* film of cubic InSb(110) on orthorhombic Sb₂S₃(100): r2SCAN+rVV10 work per unit area to separate the interface into two free surfaces 0.216 J/m^2, shortest nearest-neighbor distance across the interface 2.87 angstrom, interfacial dipole 0.0947 eV
* ZnIn2SnP4 [I-42m]: derived from HSE06 and from an estimate of the branch point (r2SCAN) shifted BPE referenced to the bottom of the conduction band -0.87 eV
* In₀.₁₈₇₅Ga₀.₈₁₂₅As₀.₆₈₇₅Sb₀.₃₁₂₅/Al₀.₅Ga₀.₅As₀.₃₇₅Sb₀.₆₂₅ heterojunction, strained to InP (001): HSE06+SOC E_c(Al₀.₅Ga₀.₅As₀.₃₇₅Sb₀.₆₂₅) - E_c(In₀.₁₈₇₅Ga₀.₈₁₂₅As₀.₆₈₇₅Sb₀.₃₁₂₅) 0.785 eV, E_v(In₀.₁₈₇₅Ga₀.₈₁₂₅As₀.₆₈₇₅Sb₀.₃₁₂₅) - E_v(Al₀.₅Ga₀.₅As₀.₃₇₅Sb₀.₆₂₅) -0.0116 eV, computed band gap of In₀.₁₈₇₅Ga₀.₈₁₂₅As₀.₆₈₇₅Sb₀.₃₁₂₅ 0.569 eV, computed band gap of Al₀.₅Ga₀.₅As₀.₃₇₅Sb₀.₆₂₅ 1.34 eV
* film of fcc Al(100) on tetragonal AgLaOS(102): r2SCAN+rVV10 (remark: this method failed a lab check: work of separation) work per unit area to separate the interface into two free surfaces 1.39 J/m^2